- YP<sub>3</sub>O<sub>9</sub> (C222<sub>1</sub>): r2SCAN energy separation between the two highest valence bands 0.00 eV
- Ba3CaSn2O6 (P-3m1): r2SCAN energy separation between the two highest valence bands 1.00 eV
- Tl2CdSe4 (I-4): r²SCAN+rVV10 energy separation between the two highest valence bands 0.00 eV
- RbLuTe<sub>2</sub> (P6<sub>3</sub>/mmc): r²SCAN+rVV10 energy separation between the two highest valence bands 0.00 eV
- BaZn(TeO<sub>3</sub>)Cl<sub>2</sub> (Pnma): r2SCAN energy separation between the two highest valence bands 0.00 eV
- Rb<sub>2</sub>Ga<sub>3</sub> (I4/mmm): r2SCAN energy separation between the two highest valence bands 0.48 eV
- Rb<sub>2</sub>Hg<sub>2</sub>TeO<sub>6</sub> (C2/m): r2SCAN energy separation between the two highest valence bands 0.41 eV
- LiAgYCl<sub>5</sub> (C2/c): r²SCAN+rVV10 energy separation between the two highest valence bands 0.05 eV
- Pm2GaSbO7 (Imma): r2SCAN energy separation between the two highest valence bands 0.08 eV
- RaZrO3 (Pm-3m): r2SCAN energy separation between the two highest valence bands 0.00 eV
- Na<sub>5</sub>MoO<sub>4</sub>N (Cmcm): r2SCAN energy separation between the two highest valence bands 0.00 eV
- As1 Cs1 H2 Zn2 (Cmcm, orthorhombic): r2SCAN energy separation between the two highest valence bands 0.23 eV
- C<sub>9</sub>H<sub>4</sub>Cl<sub>3</sub>IO (P-1): r²SCAN+rVV10 energy separation between the two highest valence bands 0.04 eV
- BaLa<sub>2</sub>MgO<sub>5</sub> (Immm): r2SCAN energy separation between the two highest valence bands 0.17 eV
- AcTc<sub>2</sub>O<sub>8</sub>Br (C2/m): r2SCAN energy separation between the two highest valence bands 0.00 eV
- C<sub>14</sub>H<sub>10</sub>N<sub>2</sub> (P2<sub>1</sub>/c): r²SCAN+rVV10 energy separation between the two highest valence bands 0.00 eV
- C<sub>10</sub>H<sub>9</sub>Cl<sub>2</sub>NO<sub>3</sub> (P-1): r²SCAN+rVV10 energy separation between the two highest valence bands 0.22 eV
- SrBiO2Cl (Cmcm): r2SCAN energy separation between the two highest valence bands 0.35 eV
- C1 O3 Tl1 (R-3, rhombohedral): r2SCAN energy separation between the two highest valence bands 0.09 eV
- HgSnS (P3m1): r²SCAN+rVV10 energy separation between the two highest valence bands 1.76 eV
- Rb<sub>5</sub>ScO<sub>4</sub> (Pmmn): r2SCAN energy separation between the two highest valence bands 0.00 eV
- PtIr<sub>2</sub>(NH<sub>3</sub>)<sub>10</sub>Cl<sub>10</sub> (C2/m): r²SCAN+rVV10 energy separation between the two highest valence bands 0.00 eV
- Mg<sub>2</sub>(BO<sub>3</sub>)F (Pnma): r2SCAN energy separation between the two highest valence bands 0.00 eV
- Na<sub>2</sub>TlNbS<sub>4</sub> (Fmm2): r²SCAN+rVV10 energy separation between the two highest valence bands 0.24 eV
- BaSr<sub>3</sub>Zr<sub>4</sub>Se<sub>12</sub> (Pm): r²SCAN+rVV10 energy separation between the two highest valence bands 0.06 eV
- Cs<sub>4</sub>U<sub>3</sub>Mo<sub>3</sub>O<sub>20</sub> (P1): r2SCAN energy separation between the two highest valence bands 0.07 eV
- C<sub>18</sub>H<sub>16</sub>BrNO<sub>4</sub> (P2<sub>1</sub>): r²SCAN+rVV10 energy separation between the two highest valence bands 0.00 eV
- AgBiTeSe (P63mc): r²SCAN+rVV10 energy separation between the two highest valence bands 0.00 eV
- K<sub>2</sub>CeEr<sub>2</sub>S<sub>6</sub> (C2/m): r²SCAN+rVV10 energy separation between the two highest valence bands 0.00 eV
- C<sub>14</sub>H<sub>12</sub>N<sub>2</sub>O<sub>3</sub> (Cc): r²SCAN+rVV10 energy separation between the two highest valence bands 0.00 eV
- NaC<sub>2</sub>N<sub>3</sub> (P2<sub>1</sub>/c): r2SCAN energy separation between the two highest valence bands 0.00 eV
- YAgTe2 (R-3m): r²SCAN+rVV10 energy separation between the two highest valence bands 0.00 eV